formula	symmetry	case	functional	remark	¹⁷⁷Hf principal hyperfine coupling constant (smallest in magnitude) [MHz]	principal component of A(¹⁷⁷Hf) with the second-largest magnitude [MHz]	largest-magnitude principal value of the ¹⁷⁷Hf hyperfine tensor [MHz]
polar orthorhombic hafnium oxide	Pca2₁, orthorhombic	Al–Sc defect pair (Al_Hf–Sc_Hf), charge -1, spin 1/2, about C1 symmetry, nucleus: Hf with 7 O at 2.05 to 2.25 Å, 3.61 Å from the atom with the most spin	DFT-HSE06	this charge is never the stable one; the electron may be partly the host's own; the isotropic part lacks core polarization	-6.11	-6.75	-6.87